DFT results

At the PBEsol level, SrRhGa (space group P4/nmm) shows an elastic stiffness constant C$_{33}$ of 40.99 GPa, an elastic stiffness constant C$_{44}$ of 23.52 GPa, a Hill-averaged Poisson ratio of 0.219, a polycrystalline longitudinal sound velocity of 3.576 km/s, a polycrystalline transverse sound velocity of 2.145 km/s and a Debye temperature from elastic constants of 247.7 K.
At the MS0 level, the (100) LiAgSO$_4$ surface (space group I$\bar{4}$) (5.1 Å thick film) (remark: doubtful: it includes the strain energy of another functional's geometry) shows a surface energy σ of 0.32 J/m2.
At the r2SCAN level, Pt$_5$Ni$_7$ (space group C2/m) shows a compression modulus of 221 GPa.
At the LDA level, the $\mathrm{Sn_{P}}$ defect in SrPS$_3$ (space group P2$_1$/c) (doped with 25% tin) shows a total magnetic moment per cell of 0.978 μ_B and a largest local spin magnetic moment μ$_{spin}$ of 0.096 μ_B.
At the HISS level, MgCdZnSe$_3$ (space group P3m1) shows a calculated largest energy gap near the Fermi level of 2.447 eV and a calculated HOMO-LUMO energy gap ΔE$_{HL}$ of 2.447 eV.
At the BLYP level, the (100) In$_2$AlAs$_3$ surface (space group C2) (18.9 Å thick film) (remark: doubtful: it includes the strain energy of another functional's geometry) shows a surface energy σ of 0.46 J/m2.
At the PBEsol level, Ru4RhNi (space group P3m1) shows a volume of 13.0 Å³ per atom.
At the r2SCAN level, the (010) Sr2PbO4-type Mn$_2$GeO$_4$ surface (13.9 Å thick film) (remark: not the ground state) shows an E$_{vac}$ − E$_{CBM}$ of 3.67 eV.
At the r2SCAN level, Ge substituting for N (site 4 of 6) in SrMoN3 (space group P1) (1 in 18) shows a substitution energy of 4.60 eV.
At the HISS level, GdTaO4 (space group P2/c) shows a calculated largest energy gap near the Fermi level of 6.604 eV, a calculated HOMO-LUMO energy gap ΔE$_{HL}$ of 6.604 eV and a largest local spin magnetic moment μ$_{spin}$ of 6.936 μ_B.
According to PET-OMat-S (machine-learned potential), MnAu2Ag6 (space group C2/m) has a formation enthalpy of -0.02 eV/atom.
According to BEEF-vdW, the (100) ReGa$_3$ surface (space group P4$_2$/mnm) (12.9 Å thick film) has a work function of 4.49 eV.
According to HSEsol, the (100) Pd$_8$Au surface (space group I4/mmm) (16.5 Å thick film) has a N(E) within ~0.2 eV of E$_F$ of 1.190 states/eV per atom.
According to HSE06, the (11-20) surface of Mg2NiO3 (space group P-3m1) (8.9 Å film) has an ionisation energy of 5.20 eV.
At the r²SCAN+D3(BJ)-ATM level, the $\mathrm{Vac_{Y}}$[0] defect (next to 12 Cu, 1 Mg and 3 Y) in MgY$_3$Cu$_8$ (space group Cm) (36 atoms/cell) shows a N(E) within ~0.4 eV of E$_F$ of 0.571 states/eV per atom.
According to r2SCAN, the $\mathrm{C_{N}}$ defect (next to 3 Hf, 1 Sc and 2 Zr) in ScHf$_2$ZrN$_4$ (space group P2/m) (1 out of 16) has a substitution energy of 1.44 eV.